## fluorite-type PtGa2 in Fm-3m, (110) surface
RPBE results
remark: on (110), next to Pt
Ea(CH4(g) dissociative adsorption, RPBE): 1.83 eV
CH4 dissociation TS energy (RPBE): 1.83 eV